Task: estimate the PBE result for BaSrF4 (space group R-3m).
Answer: lattice constant a 4.297 Å, lattice constant c 20.99 Å, density 4.466 g/cm³, mean distance to the nearest neighbour 2.570 Å and shortest distance between two atoms 2.518 Å

Q: What does PBEsol give for a neutral Ti vacancy defect in ilmenite-type ZnTiO₃ (space group #148) (40-atom host supercell, chemical potentials taken from the elemental phases)?
A: The formation energy is 14.35 eV.

Q: What does PBE0 give for S (space group P3221)?
A: The calculated widest gap near the Fermi level is 4.422 eV and the calculated gap between filled and empty levels is 4.422 eV.
Measurements on S (native sulfur, Fddd) find a band gap of 2.6 eV (approximate).

Task: estimate the PBE result for an In₃AlGa₂P₃As₃(10-10) slab (space group #157) (slab thickness = 18.5 Å).
Answer: ionization potential 4.76 eV

Task: estimate the PBE result for Zr₅ScGaTe₂ (space group #38).
Answer: density of states within about 0.4 eV of the Fermi level 0.550 states/eV per atom

Q: What does PBEsol give for an ordered PbS₀.₅Se₀.₅(11-20) slab (space group #166) (slab thickness = 4.2 Å)?
A: The ionization potential is 4.82 eV.

Q: What does vdW-DF-C09 give for a δ-Ni₂Al₃(0001) slab (space group #164) (slab thickness = 9.8 Å) (remark: doubtful: it includes the strain energy of another functional's geometry)?
A: The surface energy is 2.07 J/m2.

Task: estimate the MACE-MPA-0 (machine-learned potential) result for a neutral Ta vacancy defect in TaSe₂ (space group #194) (supercell of 24 atoms, under selenium-rich conditions) (remark: doubtful: it includes the strain energy of another functional's geometry).
Answer: formation energy 1.27 eV